Simulation summary

compound & symmetry & system & functional & remark & result \\
\hline
Ba$_{2}$SnTe$_{3}$ & P$\bar{3}$m1 & - & DFT (PBEsol) & - & m$_{h}$* (harmonic average over directions) 0.625 m_0; G$_{VRH}$ 18.84 GPa; modulus of elasticity (Hill average) 48.09 GPa; elastic stiffness constant C$_{11}$ 58.64 GPa; elastic stiffness constant C$_{12}$ 17.48 GPa \\
BaMg$_{2}$AgSi & I4mm & - & r2SCAN meta-GGA & - & V/N 25.2 Å^3/atom \\
Heusler FeCo2In & Fm-3m & - & r2SCAN meta-GGA & - & lowest q = 0 optical phonon frequency ν$_{opt}$ (minus sign if imaginary) 184.9 cm-1 \\
Ti$_{3}$CO$_{8}$ & P1 & - & HISS & - & calculated minimum direct band gap 6.021 eV; m$_{h}$* (harmonic average over directions) 3.199 m_0 \\
VNO2F6 & Cmmm & at 4 GPa & HSE06+D3(BJ) & - & lowest q = 0 optical phonon frequency ν$_{opt}$ (minus sign if imaginary) 10.83 cm-1 \\
MoCo$_{2}$ & Cmcm & - & MACE-MPA-0 (machine-learned potential) & - & lowest q = 0 optical phonon frequency ν$_{opt}$ (minus sign if imaginary) 96.74 cm-1 \\
LuSb2O4Cl & P4/mmm & (100) plane strained biaxially by +2.4%, remaining dimensions unchanged & MACE-MPA-0 (machine-learned potential) & - & energy difference ΔE with respect to the unstrained lattice 9.392 meV atom⁻¹; mean in-plane stress σ$_{∥}$ (positive = tensile) 3.926 GPa \\
SrRhSi & P4/nmm & on the lattice of SrCoSi & HSE06 hybrid DFT & without LO-TO splitting & ω$_{max}$(Γ) 396 cm-1 \\
ScFeIn & I4mm & - & r2SCAN meta-GGA & doubtful & V/N 18.5 Å^3/atom \\
Ca$_{2}$AsPS$_{6}$ & R3 & - & rVV10 & - & calculated VBM–CBM gap 2.10 eV \\
Ti$_{3}$AuZn$_{2}$ & P4mm & - & DFT (PBEsol) & - & resistivity–mean free path product in the basal plane 16.56 10⁻¹⁶ Ω m²; ρλ along the c-axis 259.7 10⁻¹⁶ Ω m²; Poisson's ratio (Hill) 0.343 \\
AlBNP & Pmc2$_{1}$ & - & PET-OMat-S+D3(BJ) (machine-learned potential) & - & κ$_{l}$,avg (300 K) 69.23 W/m·K; isotopically pure lattice thermal conductivity κ$_{pure}$ at 300 K, averaged over x, y and z 70.05 W/m·K \\
Li$_{2}$TlAsO$_{4}$ & I$\bar{4}$2m & - & DFT-LDA & - & m$_{h}$* (harmonic average over directions) 1.111 m_0 \\
CdCu$_2$GeSSe$_3$ & #8 & at p = 4 GPa & HSE06 hybrid DFT & - & V/N 21.3 Å^3/atom \\
ordered Ca$_{2}$PCl$_{0.5}$I$_{0.5}$ & R$\bar{3}$m & - & PET-OMat-S (machine-learned potential) & - & G$_{VRH}$ 20.20 GPa; modulus of elasticity (Hill average) 50.40 GPa; elastic stiffness constant C$_{11}$ 72.68 GPa; elastic stiffness constant C$_{12}$ 22.59 GPa; elastic stiffness constant C$_{13}$ 15.46 GPa; elastic stiffness constant C$_{33}$ 52.24 GPa \\
AgAsO$_{3}$ & C2/m & - & DFT (PBEsol) & - & formation enthalpy -0.91 eV per atom \\
Al$_{3}$PAsSb & C222$_{1}$ & - & DFT (PBEsol) & - & m$_{h}$* (harmonic average over directions) 0.289 m_0; G$_{VRH}$ 37.15 GPa; modulus of elasticity (Hill average) 94.52 GPa; Poisson's ratio (Hill) 0.272; empirically estimated Vickers hardness 5.610 GPa \\
KAu$_{2}$SbSe$_{4}$ & I$\bar{4}$2m & - & DFT (PBEsol) & - & V/N 26.5 Å^3/atom \\
Zr$_{3}$Ti$_{3}$Al$_{2}$Si & P$\bar{6}$2m & - & DFT (PBEsol) & - & formation enthalpy -0.49 eV per atom \\
WC-type TaC & P$\bar{6}$m2 & - & DFT (PBEsol) & - & lowest q = 0 optical phonon frequency ν$_{opt}$ (minus sign if imaginary) 505.3 cm-1 \\
ordered In$_{1.5}$Al$_{0.5}$NSb & Pm & - & DFT (PBEsol) & - & average DOS within approximately ±0.4 eV of the Fermi level 0.263 states/eV per atom; highest phonon frequency at q = 0 for the cell used in the calculation 702.5 cm-1 \\
AsF4 & P1 & - & HSE06+D3(BJ) & without LO-TO splitting & ω$_{max}$(Γ) 769 cm-1 \\
Bi$_{2}$Sb$_{2}$S$_{3}$ & R$\bar{3}$m & - & rVV10 & - & lowest q = 0 optical phonon frequency ν$_{opt}$ (minus sign if imaginary) 29.08 cm-1 \\
Sc$_{4}$Zn$_{3}$AgSn$_{4}$ & Imm2 & - & PET-OMAD-S (machine-learned potential) & - & formation enthalpy -0.49 eV per atom \\